DFT results

We ran r²SCAN+rVV10 on monoclinic TaSe3 (P21/m) and found that its average phonon frequency of the Ta atoms is 139 cm^-1 and its average phonon frequency of the Se atoms is 168 cm^-1.

When monoclinic NaCaMn2H2P3O12 (C2/c) is calculated with r²SCAN+U, the average phonon frequency of the Na atoms is 156 cm^-1, the average phonon frequency of the Ca atoms is 213 cm^-1, the average phonon frequency of the Mn atoms is 192 cm^-1, the average phonon frequency of the H atoms is 1535 cm^-1, the average phonon frequency of the P atoms is 637 cm^-1 and the average phonon frequency of the O atoms is 501 cm^-1.

We ran r²SCAN on tetragonal MnBaAsF (P4/nmm) and found that its average phonon frequency of the Ba atoms is 98 cm^-1, its average phonon frequency of the Mn atoms is 167 cm^-1, its average phonon frequency of the As atoms is 148 cm^-1 and its average phonon frequency of the F atoms is 229 cm^-1.

When CdZnSeS (P3m1) is calculated with r²SCAN, the average phonon frequency of the Cd atoms is 101 cm^-1, the average phonon frequency of the Zn atoms is 141 cm^-1, the average phonon frequency of the Se atoms is 153 cm^-1 and the average phonon frequency of the S atoms is 260 cm^-1.

When monoclinic Cr2P3O11 (C2/c) is calculated with r²SCAN+U, the average phonon frequency of the Cr atoms is 322 cm^-1, the average phonon frequency of the P atoms is 615 cm^-1 and the average phonon frequency of the O atoms is 519 cm^-1.

We ran r²SCAN on monoclinic Bi2Ba5O10 (Cc) and found that its average phonon frequency of the Ba atoms is 95 cm^-1, its average phonon frequency of the Bi atoms is 154 cm^-1 and its average phonon frequency of the O atoms is 335 cm^-1.

We ran r²SCAN on orthorhombic Cu3Ge and found that its average phonon frequency of the Cu atoms is 143 cm^-1 and its average phonon frequency of the Ge atoms is 155 cm^-1.

We ran r²SCAN on orthorhombic Ni4YSi (Cmmm) and found that its average phonon frequency of the Y atoms is 142 cm^-1, its average phonon frequency of the Ni atoms is 195 cm^-1 and its average phonon frequency of the Si atoms is 304 cm^-1.

When trigonal MnMg2F6 (P-31m) is calculated with r²SCAN+U, the average phonon frequency of the Mg atoms is 357 cm^-1, the average phonon frequency of the Mn atoms is 194 cm^-1 and the average phonon frequency of the F atoms is 301 cm^-1.

When orthorhombic AlCuLa2S5 (Cmc21) is calculated with r²SCAN, the average phonon frequency of the La atoms is 111 cm^-1, the average phonon frequency of the Cu atoms is 128 cm^-1, the average phonon frequency of the Al atoms is 281 cm^-1 and the average phonon frequency of the S atoms is 236 cm^-1.

When triclinic Cu3P2O8 (P-1) is calculated with r²SCAN, the average phonon frequency of the Cu atoms is 196 cm^-1, the average phonon frequency of the P atoms is 626 cm^-1 and the average phonon frequency of the O atoms is 522 cm^-1.

We ran r²SCAN on cubic RuZrTe (F-43m) and found that its average phonon frequency of the Zr atoms is 181 cm^-1, its average phonon frequency of the Ru atoms is 174 cm^-1 and its average phonon frequency of the Te atoms is 149 cm^-1.

We ran r²SCAN on BaC2 (C2/c) and found that its average phonon frequency of the Ba atoms is 84 cm^-1 and its average phonon frequency of the C atoms is 480 cm^-1.

When Y3AuO6 (P-1) is calculated with r²SCAN, the average phonon frequency of the Y atoms is 189 cm^-1, the average phonon frequency of the Au atoms is 156 cm^-1 and the average phonon frequency of the O atoms is 423 cm^-1.

We ran r²SCAN on tetragonal Fe2As (P4/nmm) and found that its average phonon frequency of the Fe atoms is 177 cm^-1 and its average phonon frequency of the As atoms is 161 cm^-1.

When Sm(SO4)(OH) (P21/c) is calculated with r²SCAN, the average phonon frequency of the Sm atoms is 133 cm^-1, the average phonon frequency of the H atoms is 1685 cm^-1, the average phonon frequency of the S atoms is 698 cm^-1 and the average phonon frequency of the O atoms is 495 cm^-1.

When cubic ordered In0.125Ga0.875Sb (F-43m) is calculated with r²SCAN+rVV10, the average phonon frequency of the In atoms is 127 cm^-1, the average phonon frequency of the Ga atoms is 161 cm^-1 and the average phonon frequency of the Sb atoms is 129 cm^-1.

We ran r²SCAN on alpha-quartz SiO2 (P3221) and found that its average phonon frequency of the Si atoms is 608 cm^-1 and its average phonon frequency of the O atoms is 546 cm^-1.

We ran r²SCAN+U+rVV10 on monoclinic C2H6NiO6 (P21/c) and found that its average phonon frequency of the Ni atoms is 218 cm^-1, its average phonon frequency of the H atoms is 1682 cm^-1, its average phonon frequency of the C atoms is 916 cm^-1 and its average phonon frequency of the O atoms is 472 cm^-1.

We ran r²SCAN on NbGe2 (P6422) and found that its average phonon frequency of the Nb atoms is 185 cm^-1 and its average phonon frequency of the Ge atoms is 173 cm^-1.

When MgFeAlO4 (P4122) is calculated with r²SCAN+U, the average phonon frequency of the Mg atoms is 356 cm^-1, the average phonon frequency of the Fe atoms is 260 cm^-1, the average phonon frequency of the Al atoms is 413 cm^-1 and the average phonon frequency of the O atoms is 480 cm^-1.

We ran r²SCAN on CaRuO4 (I41/amd) and found that its average phonon frequency of the Ca atoms is 199 cm^-1, its average phonon frequency of the Ru atoms is 232 cm^-1 and its average phonon frequency of the O atoms is 389 cm^-1.

When orthorhombic La2CN3Cl (Cmmm) is calculated with r²SCAN, the average phonon frequency of the La atoms is 133 cm^-1, the average phonon frequency of the C atoms is 851 cm^-1, the average phonon frequency of the N atoms is 516 cm^-1 and the average phonon frequency of the Cl atoms is 128 cm^-1.

When trigonal ordered CdTe0.2Se0.8 (P3m1) is calculated with r²SCAN+rVV10, the average phonon frequency of the Cd atoms is 99 cm^-1, the average phonon frequency of the Te atoms is 111 cm^-1 and the average phonon frequency of the Se atoms is 144 cm^-1.

We ran r²SCAN+rVV10 on monoclinic LaKSiSe4 (P21) and found that its average phonon frequency of the K atoms is 95 cm^-1, its average phonon frequency of the La atoms is 103 cm^-1, its average phonon frequency of the Si atoms is 374 cm^-1 and its average phonon frequency of the Se atoms is 133 cm^-1.

We ran r²SCAN on monoclinic TaSr2N3 (C2/c) and found that its average phonon frequency of the Sr atoms is 130 cm^-1, its average phonon frequency of the Ta atoms is 191 cm^-1 and its average phonon frequency of the N atoms is 454 cm^-1.

When cubic FeBiBa2O6 (Fm-3m) is calculated with r²SCAN+U, the mean phonon frequency is 262 cm^-1, the Debye temperature ΘD based on the mean phonon frequency ⟨ω⟩ is 502 K, the widest gap in the phonon density of states is 28 cm^-1, the vibrational zero-point energy is 48.7 meV atom⁻¹ and the specific isochoric heat capacity cv at T = 298 K is 0.336 J g⁻¹ K⁻¹.

We ran r²SCAN on orthorhombic Nb16Ba3O23 (Cmmm) and found that its average phonon frequency of the Ba atoms is 96 cm^-1, its average phonon frequency of the Nb atoms is 219 cm^-1 and its average phonon frequency of the O atoms is 427 cm^-1.

We ran r²SCAN+rVV10 on full-Heusler AuBa2Sb and found that its average phonon frequency of the Ba atoms is 74 cm^-1, its average phonon frequency of the Au atoms is 35 cm^-1 and its average phonon frequency of the Sb atoms is 91 cm^-1.

We ran r²SCAN on monoclinic Ti2CrAl2CuS8 (Cm) and found that its average phonon frequency of the Cu atoms is 142 cm^-1, its average phonon frequency of the Al atoms is 286 cm^-1, its average phonon frequency of the Cr atoms is 219 cm^-1, its average phonon frequency of the Ti atoms is 220 cm^-1 and its average phonon frequency of the S atoms is 272 cm^-1.

We ran r²SCAN+rVV10 on triclinic SnCu2BaSeS3 (P1) and found that its average phonon frequency of the Ba atoms is 83 cm^-1, its average phonon frequency of the Cu atoms is 117 cm^-1, its average phonon frequency of the Sn atoms is 142 cm^-1, its average phonon frequency of the Se atoms is 140 cm^-1 and its average phonon frequency of the S atoms is 240 cm^-1.

When trigonal TaHfLaO6 (P-31c) is calculated with r²SCAN, the average phonon frequency of the La atoms is 114 cm^-1, the average phonon frequency of the Hf atoms is 158 cm^-1, the average phonon frequency of the Ta atoms is 175 cm^-1 and the average phonon frequency of the O atoms is 434 cm^-1.